First-principles data

compound	symmetry	functional	result
beta-ferric oxide	-	r2SCAN+U	field gradient Vzz (O) -2.90 ×10²¹ V/m²; field gradient's asymmetry (O) 0.36; quadrupole coupling size (O) 1.80 MHz; highest NQR line (O) 0.527 MHz
SrNiGa₂	Cmcm, orthorhombic	r²SCAN	field gradient Vzz (Sr) 6.23 ×10²¹ V/m²; field gradient's asymmetry (Sr) 0.96; quadrupole coupling size (Sr) 45.9 MHz; highest NQR line (Sr) 7.06 MHz; field gradient Vzz (Ni) 2.14 ×10²¹ V/m²; field gradient's asymmetry (Ni) 0.83
Zr₃CuS	Cmcm, orthorhombic	r²SCAN	field gradient Vzz (Cu) -3.75 ×10²¹ V/m²; field gradient's asymmetry (Cu) 0.17; quadrupole coupling size (Cu) 19.9 MHz; highest NQR line (Cu) 10.0 MHz; field gradient Vzz (S) -0.89 ×10²¹ V/m²; field gradient's asymmetry (S) 0.48
LiRhGeO₄	Imma, orthorhombic	r²SCAN	field gradient Vzz (Li) -0.025 ×10²¹ V/m²; field gradient's asymmetry (Li) 0.81; quadrupole coupling size (Li) 0.024 MHz; highest NQR line (Li) 0.013 MHz; field gradient Vzz (Rh) 1.88 ×10²¹ V/m²; field gradient's asymmetry (Rh) 0.93
Ca2NiO3Br	P4/nmm	r2SCAN+U+rVV10	field gradient Vzz (Br) 1.92 ×10²¹ V/m²; field gradient's asymmetry (Br) 0.00; quadrupole coupling size (Br) 14.4 MHz; highest NQR line (Br) 7.18 MHz
YZrSi	P4/nmm, tetragonal	r²SCAN	field gradient Vzz (Si) -0.23 ×10²¹ V/m²; field gradient's asymmetry (Si) 0.00
Fr₂GeTe₃O₁₂	R-3m, rhombohedral	r²SCAN	field gradient Vzz (Te) -16.2 ×10²¹ V/m²; field gradient's asymmetry (Te) 0.25
Y2In2Ga	C2/m	r²SCAN	field gradient Vzz (Ga) 3.64 ×10²¹ V/m²; field gradient's asymmetry (Ga) 0.25; quadrupole coupling size (Ga) 15.1 MHz; highest NQR line (Ga) 7.61 MHz